First-principles data

Compound; Case; Method; Remark; Result
the gas-phase dissociative electron attachment e⁻ + YOBr → YO⁻ + Br; -; PBE0-D3(BJ)//ωB97X-D3(BJ); not checked against measurements; 0 K thermochemical limit for the reaction 2.89 eV
amorphous InGaZnO_x (In/Ga/Zn molar ratio 5/1/6); "O atom (bonded to 1 In and 3 Zn; 3.13 Å from the defect) at an O vacancy holding two H (charge +2; as one H on metal and a hydroxyl; the missing O was bonded to 1 In, 1 Ga and 1 Zn; nearest metals Zn at 1.7 Å, Ga at 2.0 Å, In at 2.8 Å, Zn at 3.3 Å and Zn at 3.3 Å)"; DFT (r2SCAN); "not checked against measurements; a learned potential made the glass; without the cell's charged background, about 0.2 eV higher per unit of positive charge; with the core hole its sign may differ"; "initial-state oxygen 1s core-electron binding energy minus its mean value in the film without defects 0.20 eV; ΔEB(O 1s, initial state) with respect to the same site in the defect-free cell -0.02 eV"
hydroxylated rutile SnO2(110), with 4.7 terminal OH and 4.7 bridging OH per nm², after adsorbing 0.8 HF per nm²; reaction HF(g) → HF(surface, split or whole), periodic surface cell, 1.29 nm² in area; HSE06//r2SCAN+rVV10; "not checked against measurements; sensitive to the slab's thickness"; mean ΔE_rxn from zero up to this coverage -0.80 eV
1,3-cyclohexadiene adsorbed on α-cristobalite SiO2(101) with 4.9 single silanols per nm²; adsorbed without dissociation, 0.61/nm²; HSE06-D3//r2SCAN+rVV10; the same calculation in r2SCAN+rVV10 missed its lab check; adsorption energy (negative if bound) -0.64 eV
amorphous InGaZnO4 with a low mass density of 5.24 g cm⁻³; "In atom (bonded to 6 O; to 5 O without the defect; 2.65 Å from the defect) at interstitial H (charge -1; as a hydroxyl; nearest metals Zn at 2.5 Å, In at 2.7 Å, In at 2.9 Å, Zn at 3.0 Å and In at 3.4 Å)"; DFT (r2SCAN); "such values missed their lab check, which had only other elements; a learned potential made the glass; the structure isn't a minimum in HSE06; it may ionize in a larger cell; metals trap two of the electrons, and in HSE06 such forms are almost never as stable as charge +1"; "C_Q(¹¹⁵In) 335 MHz; quadrupolar asymmetry parameter ηQ 0.53"
the reaction cyclo[C(CF3)CHC(CF3)OSiO]* → SiOC(CF3)(CHC(CF3)(O))* on Rh(111); -; harmonic transition-state theory on optB88-vdW//rev-vdW-DF2; the same calculation in rev-vdW-DF2 missed its lab check on barriers; "lg(k_fwd/s⁻¹) at 200 °C 9.5; lg(k_fwd/s⁻¹) at 300 °C 10.0; lg(k_fwd/s⁻¹) at 400 °C 10.3; log10 of the reverse rate coefficient in s⁻¹ at 300 °C 11.1"
Pt/a-SiO2/Pt metal–insulator–metal (MIM) stack with (111) electrode faces; at interface 2; DFT (r2SCAN); "one small model of the interface; the same calculation in HSE06 failed its lab check"; n-type Schottky barrier height (metal Fermi level to oxide CBM) 3.69 eV
missing Ga atom at the 180° domain boundary on (21-30) in wurtzite-phase GaN; IDB*-type boundary kinked every 2½ cells, advancing by displacement of its kinks, defect in the -3 charge state, 87 Å² of wall per defect; LDA on r2SCAN+rVV10 geometries; "not checked against measurements; uncorrected for its images' field, which can attract the wall"; "migration barrier for the domain-wall step through the defect, easier direction 0.354 eV; Ea for the wall step through the defect, harder direction 0.356 eV; Ea for domain-wall motion past the defect (overall, easy direction) 1.754 eV; highest overall energy barrier for domain-wall motion past the defect in the harder direction 1.943 eV"